Calculated properties

Task: estimate the r²SCAN molecular dynamics result for the recoil ejection of HfF from the surface of reconstructed bare monoclinic HfO2(001) with O then replaced by 2 F at 11.4 per nm² (kick along the outward normal to the group HfF as a whole with ligands that it shared with its neighbours, which has 2 Hf-O, 4 Hf-F and 1 F-Hf bonds to the surface and whose Hf lies 1.22 Å below the highest atom, 1.06 nm² cell at 0 K, one trajectory after a recoil of 20.23 eV, the departing fragment being the kicked atoms with any ligands that hung on them, less any that have broken away) (remark: may be off, as the trajectory didn't conserve energy well).
Answer: fragment rise at 13.36 fs 0.58 Å, fragment rise at 24.59 fs 1.02 Å, fragment rise at 39.11 fs 1.53 Å, fragment rise at 55.69 fs 2.02 Å, fragment rise at 76.81 fs 2.53 Å and fragment rise at 101.27 fs 3.01 Å

Task: estimate the r²SCAN molecular dynamics result for the recoil ejection of ZrBr2 from the surface of m-ZrO2(-111) surface, modified from bare by replacing O with 2 Br (5.3 nm⁻²) (kick along the outward normal to the group ZrBr2 as a whole, which has 2 Zr-O and 2 Zr-Br bonds to the surface and whose Zr lies 1.93 Å below the highest atom, 1.33 nm² cell at 0 K, one trajectory after a recoil of 12.04 eV, the departing fragment being the kicked atoms with any ligands that hung on them, less any that have broken away) (remark: may be off, as the trajectory didn't conserve energy well).
Answer: fragment rise at 16.96 fs 0.51 Å, fragment rise at 34.95 fs 1.00 Å, fragment rise at 55.49 fs 1.51 Å, fragment rise at 79.11 fs 2.06 Å, fragment rise at 103.11 fs 2.54 Å and fragment rise at 132.22 fs 3.03 Å